Calculated properties

crystal & symmetry & method & remark & result \\
\hline
Sr2SSe & R3m & rSCAN & doubtful: it includes the strain energy of another functional's geometry & energy relative to the P4/mmm structure 85.67 meV/atom \\
Na2SrPbCl6 & R3 & DD-r²SCANH & - & theoretical smallest direct gap 6.988 eV \\